First-principles data

With r²SCAN, we obtain for CsMnBiCl6 in P312 a volume of 35.2 Å³ per atom.
Calculations on NbMo3Se6Te2 in P3m1 (at p = 2 GPa) with vdW-DF-cx yield a theoretical band gap of 0.00 eV.
Calculations on Y3Sc3Al2N8 in R3m (ε_[1-100] = +0.75%, uniaxial) with HISS yield a theoretical band gap of 1.59 eV.
With SevenNet-0 (machine-learned potential), we obtain for Y2W in I4/mmm (at p = 8 GPa) a volume of 23.3 Å³ per atom.
With GGA-PBEsol, we obtain for Mo4IrPt2Ni in Amm2 a volume of 14.4 Å³ per atom.
Calculations on WTi2Si2C5 in R3m with PET-OMAD-S (machine-learned potential) yield a lowest optical phonon at the zone centre (negative if imaginary) of 56.84 cm⁻¹.
With GGA-PBEsol, we obtain for RuNi2Pt2Pd in P4/mmm (remark: without LO-TO splitting) a top optical phonon of 249 cm⁻¹.
Calculations on Sc2S2Te in Immm with GGA-PBEsol yield a lowest optical phonon at the zone centre (negative if imaginary) of 48.64 cm⁻¹.
With PBEsol+D3(BJ), we obtain for CuC2N3 in Cmcm (+3.6% shear, axes [001] and [100]) an energy relative to the unstrained cell of 0.087 meV/atom and a shear stress of 0.076 GPa.
Calculations on InAl2Sb3 in Imm2 with GGA-PBEsol yield a theoretical band gap of 0.79 eV.
Calculations on N-Nb2O5 in C2/m (under biaxial strain of -1.2% in the (001) plane) with HSE yield a longest distance from O to its first shell of neighbours of 1.986 Å and a strain normal to the (001) plane of 0.557 %.
Calculations on C2H6IP in Pbca with rVV10 yield a shear modulus (Hill average) of 3.72 GPa, a Young's modulus (Hill average) of 9.87 GPa and a Poisson's ratio (Hill average) of 0.328.
Calculations on SrCaAu2F8 in I422 with SevenNet-0 (machine-learned potential) yield a shear modulus (Hill average) of 20.46 GPa, a Young's modulus (Hill average) of 55.49 GPa, an elastic constant C11 of 80.13 GPa, an elastic constant C12 of 53.06 GPa, an elastic constant C13 of 53.76 GPa and an elastic constant C33 of 99.51 GPa.
Calculations on Sr2Ca2MgCdP4 in Cm with evGW0@PBEsol yield a theoretical smallest direct gap of 2.117 eV.
Calculations on Ba2PH in P4/nmm with r²SCAN yield an elastic constant C13 of 15.49 GPa, an elastic constant C33 of 97.91 GPa, an elastic constant C44 of 11.22 GPa and a Poisson's ratio (Hill average) of 0.346.
With HSE, we obtain for InB4PSb4 in I-4 a density of 5.965 g/cm³, a mean distance to the nearest neighbour of 2.192 Å, a lattice constant a of 8.397 Å, a lattice constant c of 5.338 Å and a mean distance from the B site to its 4 nearest neighbours of 2.242 Å.